Calculated properties

| crystal | system | method | remark | result |
|---|---|---|---|---|
| amorphous Al2O3 with 7.2 OH per nm² | O atom (bonded to C, and to Al of the surface) of intact adsorbed MeCHO, coverage 0.90 per nm² | r2SCAN ΔSCF on r2SCAN+rVV10 geometries | one small patch, and a learned potential made the glass; the surface is metastable, as it has a lower form; at best metastable, as a reacted form is lower | initial-state part of the O 1s shift (relative to the substrate's own line) 2.46 eV |
| SiF4(ads) → SiF3(ads) + F(ads) on the Ru(0001) surface | - | harmonic transition-state theory on RPBE//rev-vdW-DF2 | DFT didn't follow the whole path | log10 of the backward rate constant in s⁻¹ (300 °C, per site at unit coverages) 7.8; log10 of the reaction probability per collision from the gas (300 °C) -13.1 |
| c-Si | complex formed by S on a lattice site and Al on a lattice site, charge 0, spin 1/2, about Cs symmetry, nucleus: Si with 4 Si at 2.35 to 2.36 Å, 5.78 Å from the atom with the most spin | r2SCAN on HSE06 geometries | - | net spin on the atom (in its Voronoi cell) 0.015 electrons |
| low quartz (SiO2) | C interstitial defect, N↑ − N↓ equivalent to 0 μB at q = 0 and 1 μB at q = -1 | r²SCAN | one vibration describes it poorly; such values missed their lab check | Huang Rhys factor (charge 0, from the geometry of charge -1) 76; effective phonon energy (charge 0, along the 0/-1 configuration coordinate) 25 meV; Huang Rhys factor (charge -1, from the geometry of charge 0) 39; effective phonon energy (charge -1, along the 0/-1 configuration coordinate) 36 meV; emission width at 0 K (hole capture at charge -1) 0.61 eV |